First-principles data

Q: What does r2SCAN+D3(BJ) give for a 2D sheet of In2 S1 Te1?
A: The electron affinity (EA) is 4.26 eV.

Q: What does PBE+D3(BJ) give for a 2D sheet of S1 Se1 W1 (space group P3m1) (number of layers: 1) (remark: doubtful)?
A: The electron affinity (EA) is 3.94 eV.